Calculated properties

a regular Ge-Ge bond with added H near the interface of nitrided GeO2 on Ge(001), 1.1 Å into the Ge from interface 2; DFT-HSE06 (remark: one site in one model; the passivant doesn't stay bonded at the defect; not checked against measurements); E<sub>bind</sub> (E<sub>F</sub> at Ge VBM, relative to interstitial H at 7.2 Å depth in Ge, positive = bound) 1.46 eV; E<sub>bind</sub> w.r.t. interstitial H lying 7.2 Å into the Ge (mid-gap Fermi energy in Ge, positive for exothermic binding) 1.46 eV